Computed values

## VPd5As (space group P4/mmm), P substituting for As, 1 in 4
r²SCAN results
energy of substitution: -0.46 eV

## Ni4Pt3Co (space group P4/mmm, No. 123)
SevenNet-l3i5 (machine-learned potential) results
elastic stiffness coefficient c44: 117.7 GPa
polycrystalline Poisson's ratio ν (Hill average): 0.345

## AlZr4C2Sb (space group P-6m2, No. 187), neutral antisite Al on the Sb sublattice, simulation box of 32 atoms
GGA-PBEsol results
electronic density of states near the Fermi level (within about 0.4 eV): 0.380 states/eV per atom

## ordered GeS0.4Se0.4Te0.2(010) (space group Cm, No. 8), d_slab = 5.9 Å
HSE results
computed lowest direct band-gap energy E_dir: 1.218 eV

## NbK3O2S2(110) (space group Fmm2, No. 42), d_slab = 10.3 Å
r²SCAN results
electron affinity (EA): 2.55 eV

## Cr2FeS4(001) (space group C2/m, No. 12), d_slab = 15.3 Å
HSEsol results
largest on-site spin moment: 3.324 Bohr magnetons

## HgAg2GeS3Te(010) (space group Cm, No. 8), d_slab = 8.0 Å
HISS results
electron affinity (EA): 4.19 eV

## CaNi4O8 (space group R-3m)
DFT-LDA results
remark: doubtful: the moment doesn't fit the electron count, so bands are partly filled on this k-mesh
largest on-site spin moment: 1.409 Bohr magnetons

## NdCoAsO (space group P4/nmm), (101) surface, 3.5 Å film
GGA-PBEsol results
E_vac − EF: 3.97 eV

## Y3CuAl3 (space group P-1), Si substituting for Al (next to 2 Al), 1 in 12
r²SCAN results
electronic density of states near the Fermi level (within about 0.4 eV): 0.705 states/eV per atom

## Cs5AuAsP (space group R3m)
DFT-LDA results
remark: doubtful: it includes the strain energy of another functional's geometry
E_form: -0.43 eV/atom

## AlCu3 (space group P6_3/mmc, No. 194)
vdW-DF3-opt2 results
electronic density of states near the Fermi level (within about 0.4 eV): 0.306 states/eV per atom

## VSe2, I-for-Se substitution in a sheet, I doping level: 12.5%
GGA-PBEsol results
remark: doubtful
E_vac − EF: 4.86 eV

## Sn2ZrS6 (space group P-31m, No. 162), N-for-S substitution, substituted fraction x = 1/18
MACE-MPA-0+D3(BJ) (machine-learned potential) results
energy of substitution: 2.22 eV

## Co2CsP2 (space group I4/mmm, No. 139)
DFT-LDA results
electronic density of states near the Fermi level (within about 0.2 eV): 0.447 states/eV per atom

## ordered Sc0.2In0.6Ga0.2N (space group R3m, No. 160), neutral N monovacancy (next to 3 In and 1 Sc), simulation box of 30 atoms
DD-r2SCANH results
computed widest gap in the density of states around EF: 1.530 eV
computed energy of the lowest unoccupied state relative to the highest occupied state: 0.000 eV
largest on-site spin moment: 0.083 Bohr magnetons

## ordered In0.875Ga0.125As0.125Sb0.875 (space group P1, No. 1), neutral In monovacancy (site 1 of 7), simulation box of 48 atoms
AM05 results
computed energy of the lowest unoccupied state relative to the highest occupied state: 0.000 eV

## Al2Cu9Sr3 (space group C2/m, No. 12), Fe-for-Cu substitution (4-fold site), substituted fraction x = 1/18
GGA-PBEsol results
remark: doubtful
total spin moment ms of the cell: 1.753 Bohr magnetons

## PtCu4 (space group I4/mmm), (110) surface, 5.8 Å film
GGA-PBEsol results
E_surf: 1.95 J m⁻²

## Zn5PtY6 (space group Cmmm, No. 65)
PET-MAD-S 1.6 (machine-learned potential) results
Voigt–Reuss–Hill shear modulus: 33.34 GPa
Young's modulus (Voigt–Reuss–Hill average): 86.06 GPa
polycrystalline Poisson's ratio ν (Hill average): 0.291
longitudinal acoustic velocity (polycrystalline average): 4.155 km s⁻¹
isotropic aggregate VS: 2.256 km s⁻¹
Debye characteristic temperature from elastic data: 266.3 K

## Pd4BaB (space group Pnma, No. 62), Au-for-Pd substitution (11-fold site), substituted fraction x = 1/16
HSE results
electronic density of states near the Fermi level (within about 0.4 eV): 0.240 states/eV per atom

## I (space group C2, No. 5), neutral monovacancy (site 3 of 4), 24-atom supercell, referenced to the pure elements
MACE-MPA-0+D3(BJ) (machine-learned potential) results
energy of formation: 0.34 eV

## Ni6CoFe3 (space group P2_1/m, No. 11)
HSE results
electronic density of states near the Fermi level (within about 0.4 eV): 0.265 states/eV per atom
degree of spin polarisation around EF: -21.60 %
largest on-site spin moment: 3.386 Bohr magnetons

## AuZr4N3 (space group P6_3/mmc, No. 194), neutral Au monovacancy, simulation box of 48 atoms
mBEEF results
electronic density of states near the Fermi level (within about 0.4 eV): 0.414 states/eV per atom